We ran WC on ordered Li$_{3}$Sb$_{0.5}$As$_{0.5}$ [P4/mmm, no. 123] (1/1 SL) and found that its calculated bandgap energy is 0.82 eV.
When Ga$_{2}$Al$_{3}$InN$_{6}$ [Cm, no. 8] ((001)-plane biaxial strain: +3%, cell clamped out of plane) is calculated with DFT-PBEsol, the calculated bandgap energy is 1.95 eV.
When SnMn$_{3}$Nb$_{2}$ [R$\bar{3}$m, no. 166] (cell parameters taken from Nb$_{2}$Mn$_{3}$Ge) is calculated with DFT-r2SCAN, the calculated bandgap energy is 0.00 eV.
We ran DFT (LDA) on ordered In$_{0.5}$Ga$_{0.5}$S$_{0.25}$Te$_{0.75}$ [P3m1, no. 156] and found that its calculated bandgap energy is 0.16 eV.